When orthorhombic Sn3GeO8 [Immm] is calculated with HSE06 hybrid DFT, the theoretical band gap is 3.0 eV.

When monoclinic rubidium lanthanum tungstate [C2/m] is calculated with HSE06 hybrid DFT, the theoretical band gap is 5.2 eV.